DFT results

Crystal & Space group & Method & Volume per atom [Å3/atom] \\
\hline
LiCaAs & I4/mmm & WC & 21 \\